* Nb8AsP7 (P1), neutral P vacancy (site 4 of 4), 32-atom cell: HSE06 calculated ε(lowest unoccupied) − ε(highest occupied) 0.000 eV
* CuNb2O6 (P-1), (100) surface, 7.3 Å film: r2SCAN+D3(BJ) (remark: not the ground state; doubtful: it includes the strain energy of another functional's geometry) specific surface energy 0.9 J/m²